Simulation summary

RhNbTa2 (P4/mmm)
functional: r2SCAN meta-GGA
unscreened plasma energy of free electrons: 5.25 eV
least unscreened plasma energy over polarisations: 4.37 eV
lowest plasmon: 21.98 eV
plasmonic quality −ε1/ε2 at 633 nm: 0.32
sunlight absorbed by an opaque piece: 34 %
daylight through a 10 nm film: 18 %